crystal; system; method; remark; result
amorphous multicomponent oxide with In, Ga and Zn cations in a mole ratio of 1:1:2; "O atom (bonded to 1 Ga and 2 Zn; 2.77 Å from the defect) at an O vacancy (charge 0; the missing O was bonded to 1 In and 3 Zn; nearest metals In at 1.6 Å, Zn at 1.8 Å, Zn at 2.3 Å, Zn at 2.4 Å and Ga at 3.6 Å)"; r2SCAN; "such values missed their lab check; a learned potential made the glass"; "¹⁷O quadrupole coupling constant (C_Q) 5.38 MHz; asymmetry parameter of the nuclear quadrupole interaction 0.40"
amorphous InGaZnO4 of low density (4.75 g/cm³); "O atom (bonded to 2 In and 1 Ga; 2.66 Å from the defect) at interstitial H (charge -1; as a hydroxyl; nearest metals Ga at 2.4 Å, In at 2.5 Å, Zn at 2.7 Å, In at 2.9 Å and In at 3.0 Å)"; HSE06 on r2SCAN geometries; "such values missed their lab check; a learned potential made the glass; metals trap two of the electrons, and in HSE06 such forms are almost never as stable as charge +1"; ¹⁷O quadrupole coupling constant (C_Q) 5.35 MHz
amorphous multicomponent oxide with In, Ga and Zn cations in a mole ratio of 1:2:1; "O atom (bonded to 2 In and 1 Ga; 2.63 Å from the defect) at interstitial H (charge -1; as H on metal; nearest metals Zn at 1.6 Å, In at 1.9 Å, Ga at 2.8 Å, In at 2.9 Å and In at 2.9 Å)"; LAK on r2SCAN geometries; "such values missed their lab check; a learned potential made the glass; usually not the lowest form at this charge"; ¹⁷O quadrupole coupling constant (C_Q) 3.44 MHz
amorphous multicomponent oxide with In, Ga and Zn cations in a mole ratio of 5:1:6; "O atom (bonded to 1 In and 3 Zn; 2.65 Å from the defect) at an O vacancy (charge +2; the missing O was bonded to 1 In and 3 Zn; nearest metals Zn at 1.8 Å, Zn at 2.4 Å, Zn at 2.5 Å, Zn at 2.9 Å and In at 3.2 Å)"; HSE06 on r2SCAN geometries; "such values missed their lab check; a learned potential made the glass"; ¹⁷O quadrupole coupling constant (C_Q) -0.56 MHz